Computed values

Q: What does RPBE//r²SCAN+rVV10 give for the reaction SiCl3* + H* → SiCl2* + HCl(g) (elimination from an adsorbed fragment; the group's Cl leaves with the other site's H) at neighbouring atoms of two dimers in one row (Si-SiCl3 and Si-H) on otherwise H-saturated Si(001)(2×1) (2.36 nm² surface cell) (remark: not checked against measurements; a lower path may exist; the path ends above the lowest product, and the step's own rise may be far lower; the path's product lies well above the lowest)?
A: The max(Ej − Ei) over all states i and later states j of the reaction path, including the desorbed state is 3.08 eV.

Task: estimate the RPBE//rev-vdW-DF2 result for Mo((CH3)3CN)2(N(CH3)2)2* → Mo((CH3)3CN)(N(CH3)2)2* + (CH3)3CN* on Mo(321) at an H precoverage of 7.8 nm⁻² (surface cell area 1.67 nm²) (remark: the clean surface's value is doubtful).
Answer: transition-state energy relative to that on the clean surface, both referenced to the gas phase 0.39 eV

Task: estimate the DFT (r2SCAN) result for Cl on C's site in B4C [Cm] (on the 2a site with 4 B neighbours at a mean 1.56 Å) (remark: this charge state isn't settled).
Answer: displacement of Cl from the lattice site in charge state +3 0.27 Å and displacement of Cl from the lattice site in charge state +2 0.27 Å

Task: estimate the r²SCAN+rVV10 result for the band of the rock of CH3 bonded to Si (the highest in wavenumber of 3 such; 3 modes per cell) at the reacting site before the step O-SiMe3* + ZrCl4 → O-ZrCl3* + SiMe3Cl (earlier: SiMe3(NMe2) binds at O-H and loses NMe2 as HNMe2) on α-cristobalite SiO2(101) with 4.9 single silanols per nm² (1.6 nm² cell) (remark: such values missed their lab check in r2SCAN+rVV10).
Answer: min. harmonic freq. in the band 852 1/cm, highest harmonic frequency in the band 875 1/cm, ω_harm for an E-field along the surface normal 875 1/cm and harmonic frequency for in-plane polarization 855 1/cm

Task: estimate the r²SCAN with a full core hole result for an O atom (neighbours Ga at 1.82 Å (which has 4 O), Ga at 1.94 Å (5 O), Zn at 2.26 Å (6 O)) in amorphous gallium zinc oxide with an atomic Ga:Zn ratio of 5:1 (non-defective cell, melt-quench realization 5, spectrum broadened by 1 eV, photon energies calibrated using the experimental ZnO peak) (remark: not checked against measurements; a learned potential made the glass).
Answer: absolute height of the 1st of 3 peaks in the oxygen K-edge absorption spectrum 1.22 Mb, O K-edge XAS peak cross-section (peak 2 of 3) 0.76 Mb and σ_peak (O K-edge XAS, peak 3 of 3) 0.76 Mb

Task: estimate the r²SCAN ΔSCF on r²SCAN+rVV10 geometries result for a surface Ru atom (bonded to 3 H and 9 Ru, and to Al of the adsorbate; 0.1 Å above the adsorbate-free surface's top heavy atom) beside intact adsorbed Al(NMe2)3 on Ru(0001), with a full layer of H in fcc hollows (coverage 0.99 per nm²) (remark: its lab check passed, but had no case like this; a bond of the surface opens).
Answer: EB(Ru 3d5/2) (EF = 0, calibrated to one experimental line) 279.87 eV, ΔEB(Ru 3d5/2) relative to the substrate line -0.13 eV, Ru 3d5/2 BE shift from the substrate line (initial-state part only) -0.22 eV and final-state relaxation term in BE(Ru 3d5/2) − BE(substrate Ru 3d5/2) 0.09 eV

Task: estimate the r²SCAN on r²SCAN+rVV10 geometries result for the reaction Si-H + NH3 → Si-NH2 + H2 of one molecule with one Si-H bond in amorphous hydrogenated silicon with 10 at.% hydrogen content (simulated as H12Si108) (d(Si–H) = 1.5 Å, site selected for a low-lying TS, Si attacked (Si–H 1.50 Å, Si–Si 2.35, 2.36, 2.38 Å), H leaving (bonded to 1 Si)) (remark: the same calculation in r2SCAN+rVV10 missed its lab check on reaction energies; a learned potential made the glass; some cells of the glass have a lower form).
Answer: reaction energy E_rxn (w.r.t. the isolated molecule and bare glass, by-product outgassed, negative if downhill) -0.26 eV

Task: estimate the transition-state theory on RPBE//r²SCAN+rVV10 result for the etch step (*N)2(*NH)SiCl + HF(g) + H2O(g) → (*N)2SiClF + *NH2 + H2O(g) (HF breaking the Si-N back bond (to *NH), with H2O as the proton's relay) on β-Si3N4(0001) with 6.0 Cl and 6.0 NH per nm² (1.50 nm² cell) (remark: r2SCAN+rVV10 missed its lab check on barriers; a lower path may exist; the path runs on past a lower adduct).
Answer: log10 of the forward rate constant (s⁻¹) at 25 °C, starting from the adsorbed reactant -41.5

Q: What does LC-ωPBE-D3(BJ)/SMD//B3LYP-D4 give for the rupture of the silicon-silicon bond in SiH(OSiH3)(SiH3)-SiH3 (a molecular model of native oxide on Si) on attack by the NH2O⁻ ion in water (3 additional explicit water molecules, 1 M etchant, associative mechanism) (remark: this method missed its lab check)?
A: The ΔG_TS1 referenced to the separate reactants (Si–O bond making and H transfer, T = 25 °C) is 16.9 kJ/mol, the ΔG of the first intermediate (adduct) vs. separated reactants at 25 °C is -16.2 kJ/mol, the Gibbs free energy of TS2 (Si–Si bond cleavage) relative to the separated reactants at 25 °C is 45.2 kJ/mol, the ΔG(separated reactants → Int2) at 25 °C, with the bond cleaved and a new substituent on the central atom is 24.1 kJ/mol, the free energy of the H-transfer transition state TS3 relative to the isolated reactants at 25 °C is 49.9 kJ/mol and the Gibbs free energy of the product complex relative to the separated reactants at 25 °C is -94.3 kJ/mol.

Q: What does optB88-vdW//rev-vdW-DF2 give for the reaction Ti(N(CH3)2)3Cp(g) + SiH4(g) → TiSi(s) + 3 CH3NCH2(g) + 5/2 C2H4(g) + H2(g) (remark: this method missed its lab check, putting depositions too far uphill)?
A: The E_elec(products) − E_elec(reactants) is 4.30 eV, the ΔG_rxn (200 °C, each gas at 1 bar) is 0.69 eV, the ΔG_rxn (300 °C, each gas at 1 bar) is -0.01 eV and the ΔG_rxn (400 °C, each gas at 1 bar) is -0.71 eV.

Task: estimate the DFT-PBEsol result for a single Co adatom on Rh(111) with a quarter monolayer of C (remark: the added element's arrangement is assumed).
Answer: nearest-neighbor C distance at the saddle point of the minimum-barrier hop 1.73 Å, zTS − z_top(clean) for the lowest-barrier hop 1.09 Å, atoms-in-molecules (AIM) charge at the saddle point of the minimum-barrier hop 0.50 e and absolute Hirshfeld spin moment of the adatom at the saddle point of the easiest hop 1.41 Bohr magnetons

Q: What does rev-vdW-DF2 give for CO on the bare gold (111) surface (adsorbed without dissociation, 0.86/nm²) (remark: the real surface's reconstruction is left out)?
A: The shortest C(adsorbate)-Au(surface) bond length is 2.02 Å.